Calculated properties

yttrium metaborate (YB3O6) (P-6c2, #188)
functional: DFT-r2SCAN
electronic permittivity: 2.25
lowest optical vibration at Γ: -41 cm⁻¹
highest vibration at Γ, with the longitudinal shift: 1535 cm⁻¹